First-principles data

r2SCAN+rVV10 run on Cd5Ga2Se8 [I-4m2, tetragonal] finished: magnetic moment = 0.00 μB per atom
r2SCAN meta-GGA run on Sr2Pt3 [R-3m, rhombohedral] finished: magnetic moment = 0.00 μB per atom
HSE06 hybrid DFT run on Sr6NbO8 [Fm-3m, cubic] finished: magnetic moment = 0.00 μB per atom
r2SCAN meta-GGA run on B2 LuAg finished: magnetic moment = 0.00 μB per atom
r2SCAN meta-GGA run on KAg5Cd7 [Imm2, orthorhombic] finished: magnetic moment = 0.00 μB per atom
r2SCAN meta-GGA run on Y3Ni6Zn5 [Immm, orthorhombic] finished: magnetic moment = 0.00 μB per atom
r2SCAN+rVV10 run on CoSi3P3 [P21] finished: magnetic moment = 0.00 μB per atom
r2SCAN meta-GGA run on Sn8Ge15RuO48 [P1, triclinic] finished: magnetic moment = 0.03 μB per atom
r2SCAN+U run on Bi7Cu16HfO32 [C2, monoclinic] (remark: the magnetic order is undecided) finished: magnetic moment = 0.09 μB per atom
r2SCAN meta-GGA run on NiIr2O6 [P321, trigonal] finished: magnetic moment = 0.19 μB per atom
HSE06 hybrid DFT run on Ba8La15CrO32 [R-3m, rhombohedral] (remark: the magnetic order is undecided) finished: magnetic moment = 0.05 μB per atom
r2SCAN meta-GGA run on VFe64Si63 [Pm-3m, cubic] finished: magnetic moment = 0.00 μB per atom
r2SCAN+U run on Li4Ti5V3O16 [Cm, monoclinic] finished: magnetic moment = 0.00 μB per atom
r2SCAN+rVV10 run on BiAsSe [Pnma, orthorhombic] finished: magnetic moment = 0.00 μB per atom
r2SCAN meta-GGA run on Ca7Sn3O2 [Cmmm] finished: magnetic moment = 0.00 μB per atom
r2SCAN meta-GGA run on theta-Fe3C finished: magnetic moment = 1.75 μB per atom [expt.: saturation moment per atom 1.2 μB (cementite, 291 K, average per Fe atom at 18 C)]